Simulation summary

rubidium sodium niobium oxide Rb2NaNbO4 [I-42m, tetragonal] by r²SCAN -> min. optical phonon freq. at Γ (imag. as negative) 64.00 1/cm, direction-averaged optical dielectric constant 2.578, polarization-averaged long-wavelength refractive index 1.606, double refraction (ne − no) 0.056
wurtzite cadmium monosulfide, +1% [1-100] uniaxial strain by SCAN0 -> calculated E_gap 3.0 eV; vs measured: unstrained CdS (P63mc): band gap = 2.42 eV (bulk)
niobium disilicide (NbSi2) [Cmcm, orthorhombic] by r²SCAN+rVV10 -> calculated E_gap 0.0 eV; vs measured: NbSi2 (P6222): band gap = 0 eV (a metal, no gap)
sodium bismuth fluoride Na5BiF8 [C2/m, monoclinic] by r²SCAN -> V/N 16 Å³ per atom
lanthanum scandium sulfide LaScS2 [R-3m, rhombohedral] by GGA-PBEsol -> heat of formation -2.1 eV atom⁻¹
C54 TiSi2 [Fddd], +1.2% uniaxial strain along [100] by AM05 -> electronic density of states near the Fermi level (within about 0.2 eV) 0.361 states/eV per atom, E_strained − E_unstrained 1.908 meV per atom, σ_uniaxial (tensile > 0) 3.772 GPa
rubidium calcium magnesium antimonide Rb2CaMgSb2 [P-4m2, tetragonal] by PET-OMat-S (machine-learned potential) -> elastic stiffness constant C44 9.08 GPa, Poisson's ratio (Voigt–Reuss–Hill average) 0.250, isotropic aggregate VP 3.141 km s⁻¹, transverse elastic wave velocity in the polycrystal 1.814 km s⁻¹, θD from elastic constants 178.2 K
Ga3AlAsSb3 [Pmm2, orthorhombic] by GGA-PBEsol -> transverse elastic wave velocity in the polycrystal 2.527 km s⁻¹, θD from elastic constants 278.4 K
intermetallic MgZn5Y4Mn2 [I4mm, tetragonal] by GGA-PBEsol -> electronic density of states near the Fermi level (within about 0.4 eV) 0.821 states/eV per atom, electron spin polarization in an energy window around EF -19.44 %, highest phonon frequency at q = 0 for the cell used in the calculation 289.3 1/cm, maximum site-projected spin moment 3.592 μ_B
Be4SO3 [Amm2, orthorhombic], (001)-plane biaxial strain: -2% by SevenNet-0 (machine-learned potential) -> E_strained − E_unstrained 8.050 meV per atom, average in-plane stress (σxx + σyy)/2 (tensile > 0) -7.531 GPa
Pt4Ge4Te3S [R3, rhombohedral] by GW (G₀W₀@r²SCAN) -> calculated E_gap 0.6 eV
potassium yttrium bismuth sulfide K2YBiS4 [P2/m, monoclinic], +0.75% [100] uniaxial strain by HSE06 -> calculated E_gap 2.8 eV
vanadium(IV) sulfide (VS2) [R3m, rhombohedral], -3.6% [1-100] uniaxial strain, lateral dimensions fixed by LDA -> electronic density of states near the Fermi level (within about 0.2 eV) 0.950 states/eV per atom, average Fermi velocity 2.080 10⁵ m/s, maximum site-projected spin moment 0.000 μ_B
intermetallic HfTiW [Imma, orthorhombic] by HSE06 (remark: doubtful: it includes the strain energy of another functional's geometry) -> heat of formation 0.1 eV atom⁻¹
Li3TaSe2Te2 [Cmm2], -0.75% uniaxial strain along [010] by HSE06 -> calculated direct band gap 3.121 eV
intermetallic W5Mo4 [I4/mmm, tetragonal], at 10 GPa by r²SCAN (remark: without LO-TO splitting) -> highest optical phonon frequency at Γ 270 1/cm